Within HSE06 ΔSCF on r2SCAN+rVV10 geometries, an N atom (in Cl2H2HfN; bonded to 2 H and Hf; accepting an H bond from O) of the adsorbed product of the step O-HfCl3* + NH3 → O-HfCl2(NH2)* + HCl (earlier: HfCl4 binds at O-H and loses Cl as HCl) on (101) surface of α-cristobalite SiO2 with a single-silanol density of 4.9 nm⁻² (surface concentration Γ = 0.61 nm⁻²) (remark: not checked against measurements; the product may have lower forms) is found to have a N 1s core-level shift with respect to N bound to 3 H atoms in gaseous NH3 of -1.58 eV. Within PBEsol ΔSCF on r2SCAN geometries, a nitrogen interstitial in beta-N4Si3 (charge -3, atom: N with 3 Si at 1.74 Å, part of the defect) (remark: such values missed their lab check) is found to have a N 1s core-level binding energy shift relative to the average over N sites in the perfect crystal of -2.56 eV. An N atom (bonded to 1 H at 1.01 Å and 2 Si at 1.69 Å; 1.5 Å into the amorphous Si3N4 from the interface) in a stack of Si3N4/GaN(1-100) interface was studied in r2SCAN ΔSCF on HSE06 geometries (remark: atoms' shifts narrowly missed their lab check; one small model of the interface; includes this model's interface dipole), where its N 1s BE shift (reference: mean peak position inside the GaN) equals -0.12 eV. An N atom (bonded to 2 C and Hf, and to Ti of the surface; N-C 1.46 to 1.47 Å, N-Hf 2.20 Å, N-surface Ti 2.29 Å; one of 2 alike) of intact adsorbed Hf(NMe2)4 on clean TiN(100) (surface concentration Γ = 0.86 nm⁻²) was studied in RPBE ΔSCF on r2SCAN+rVV10 geometries (remark: not checked against measurements; the hole is probably overscreened in this small cell), where its ΔBE(N 1s) vs. N bonded to 2 C and Hf in Hf(NMe2)4(g) after adding Φ of the adsorbate-free surface equals -1.13 eV. An N atom (bonded to 3 Si at 1.74 to 1.79 Å; 3.2 Å from the defect's centre; 2.1 Å into the amorphous SiO2 from the interface) at a Si dangling bond (backed by three Si, a centre of the Pb family) (charge -1; 1.0 Å into the Si from the interface) in a stack of nitrided SiO2 on (001) silicon was studied in HSE06 ΔSCF (remark: atoms' shifts narrowly missed their lab check; one small model of the interface), where its N 1s BE shift vs. the same atom without the defect equals -0.76 eV. An aluminum vacancy paired with germanium on the aluminum site in AlN (charge -2, atom: N with 3 Al at 1.79 Å, 2.1 Å from the defect) was studied in HSE06 ΔSCF on r2SCAN geometries (remark: such values missed their lab check), where its ΔBE(N 1s) vs. defect-free bulk equals -2.64 eV. An N atom (in C2H7InNO; bonded to 2 C and In, and to Ga of the surface) of the adsorbed product of the step O-In(NMe2)2* + H2O → O-In(NMe2)(OH)* + HNMe2 (earlier: In(NMe2)3 monomer binds at O-H and loses NMe2 as HNMe2) on amorphous InGaZnO4 with 6.9 OH per nm² (coverage 0.86 per nm²) was studied in PBEsol ΔSCF on r2SCAN+rVV10 geometries (remark: not checked against measurements; one small patch, and a learned potential made the glass; the surface is metastable, as it has a lower form; the product may have lower forms), where its core-level N 1s binding-energy shift (relative to N bonded to 2 C and In in gaseous In(NMe2)3) equals 0.50 eV. An N atom (in C5H16NSi, which has no bond to the surface; bonded to H, 2 C and Si; donating an H bond to O) of reacted SiMe3(NMe2) (turned into C5H16NSi (with H from the slab, with no bond to the surface)) on surface-hydroxylated anatase TiO2(001) (4.7 OH_t/nm²) (surface concentration Γ = 0.78 nm⁻²) was studied in PBEsol ΔSCF on r2SCAN+rVV10 geometries (remark: not checked against measurements; the real surface's full reconstruction is left out; other products may be lower), where its ΔBE(N 1s) vs. N bonded to 2 C and 1 Si in Me3SiNMe2(g) equals 2.75 eV.